DFT results

1. elemental silicon (Si), interstitial tantalum atom, charge +1, spin 1, about C3v symmetry, nucleus: Si with 4 Si at 2.33 to 2.36 Å, 4.82 Å from the atom with the most spin, mean of 3 alike: DD-PBE0 on HSE06 geometries (remark: the ground state is unsure; sensitive to the k-mesh) spin-up minus spin-down electron count in the atom's Voronoi cell 0.026 electrons